{"formula": "H_i near the a-La2O3/a-HfO2 interface", "case": "6.3 Å into the amorphous La2O3 from interface 2, bonded to 1 O at charge +1, bonded to 4 La at charge -1", "xc": "HSE06", "remark": "one site in one model; the H stays a proton, with its electrons on the stack's own atoms", "total spin moment in charge state 0 [μB]": 1, "distance from the H atom to its nearest bonded neighbor, O, in the 0 charge state [Å]": 0.982, "intrinsic atomic orbital (IAO) partial charge of H in charge state 0 [e]": 0.30, "max. Hirshfeld spin per atom (La, q = 0) [μB]": 0.21}
{"formula": "β-Si3N4 (0001) surface without adsorbates", "case": "surface N atom (bonded to 2 Si, and to C of the adsorbate; 0.2 Å below the adsorbate-free surface's top heavy atom) beside reacted HCOOH (split into OH (on Si) and CHO (on N and Si)), coverage 0.67 per nm²", "xc": "r²SCAN ΔSCF on r²SCAN+rVV10 geometries", "remark": "its lab check passed, but had no case like this; the surface is metastable, as it has a lower form; other products may be lower", "initial-state term of ΔEB(N 1s) relative to the substrate line [eV]": 2.18}
{"formula": "bare α-Al2O3(0001)", "case": "Al atom (bonded to 3 N, and to 3 O of the surface) of intact adsorbed Al(NMe2)3, coverage 0.73 per nm²", "xc": "HSE06 ΔSCF on r²SCAN+rVV10 geometries", "remark": "its lab check passed, but had no case like this; partly dissociated, with a bond stretched by over 18%; its calibration, in a metal, may not carry over", "Al 2p3/2 BE (vs. E_vac of the adsorbate-free surface, one-point calibration to experiment) [eV]": 79.78}
{"formula": "polar orthorhombic (Pca21) Hf0.5Zr0.5O2 with Mg on 3.12% of the cation sites and compensating vacancies on 1.56% of the O sites", "case": "(001) film at +1% biaxial strain, one quasi-random Zr16Hf15MgO63 cell, uniform polarization reversal with oxygen crossing the cation planes, through Pbcm", "xc": "LDA", "remark": "not checked against measurements", "barrier height for polarization switching [meV per formula unit]": 143.1, "energy of the polarization-reversed state with respect to the starting state, for a fixed dopant arrangement [meV per formula unit]": 0.3, "Ps = ΔP/2 along the c axis [μC cm⁻²]": 66.4}